Calculated properties

* FeCl₃ (ferric chloride), free-standing 2D crystal: DFT (PBE) VBM depth below vacuum 7.33 eV
* Sn3GeSSe2Te, sheet, on the lattice of Pb3GeSSe2Te: HSE06 hybrid DFT (remark: doubtful) VBM depth below vacuum 4.89 eV
* WSe₂ (tungsten diselenide), free-standing 2D crystal, same cell size and shape as WS₂: rev-vdW-DF2 VBM depth below vacuum 5.06 eV
* Ga₄TeSeS₂, free-standing 2D crystal, strained +2% along both in-plane axes: PBEsol+D3(BJ) (remark: doubtful) VBM depth below vacuum 5.63 eV
* NiPtO4, sheet: DFT (PBEsol) VBM depth below vacuum 7.28 eV
* TiS₂ (titanium disulfide), free-standing 2D crystal: HSE06 hybrid DFT VBM depth below vacuum 6.20 eV
* ordered W₀.₅Mo₀.₅Se₂, free-standing 2D crystal, strained -2.4% along both in-plane axes: DFT (PBEsol) VBM depth below vacuum 5.16 eV
* CaSn3O4, sheet: SCAN (remark: doubtful) VBM depth below vacuum 3.83 eV
* Cd₂AsCl, free-standing 2D crystal: HSE06 hybrid DFT (remark: doubtful) VBM depth below vacuum 5.00 eV
* Bi2Sc2SeTe5, sheet: DFT (PBEsol) (remark: doubtful) VBM depth below vacuum 5.28 eV
* ScTeCl, sheet, +2% uniaxial strain along a shortest lattice vector: PW91 VBM depth below vacuum 6.97 eV
* MoSeTe, free-standing 2D crystal: DFT-LDA (remark: doubtful) VBM depth below vacuum 5.78 eV
* SnPbBi4Te8, sheet: DFT (PBEsol) (remark: doubtful) VBM depth below vacuum 5.20 eV
* WCrO6, sheet: DFT (PBEsol) (remark: doubtful) VBM depth below vacuum 8.97 eV
* ordered W₀.₅Mo₀.₅S₂, free-standing 2D crystal, εyy = +3%, other strain components zero, y in-plane and ⊥ shortest lattice vector: DFT (PBE) VBM depth below vacuum 5.80 eV
* Sb₂AsPS₈, free-standing 2D crystal: DFT (PBEsol) VBM depth below vacuum 5.59 eV
* WSSe, free-standing 2D crystal, strained -1.5% along both in-plane axes: rSCAN (remark: doubtful) VBM depth below vacuum 5.27 eV
* ordered Ge₀.₅Sn₀.₅S₂, free-standing 2D crystal: optB88-vdW VBM depth below vacuum 6.74 eV
* CuCl (copper(I) chloride), free-standing 2D crystal: DFT (PBEsol) VBM depth below vacuum 5.65 eV
* As2Se3, sheet, -2.4% uniaxial strain along a shortest lattice vector: HSE06+D3(BJ) VBM depth below vacuum 5.22 eV
* ScCl₃ (scandium chloride), free-standing 2D crystal: HSEsol VBM depth below vacuum 9.11 eV
* SnSb₂Te₄, free-standing 2D crystal, strained -0.8% along both in-plane axes: HSE06 hybrid DFT (remark: doubtful: the step to a band edge, which was taken from another method's bands, may not hold here) VBM depth below vacuum 4.99 eV
* PbCl₂ (lead(II) chloride), free-standing 2D crystal: DFT-LDA VBM depth below vacuum 7.31 eV
* InSb₃Se₃Te₃, free-standing 2D crystal: r2SCAN meta-GGA (remark: doubtful) VBM depth below vacuum 5.43 eV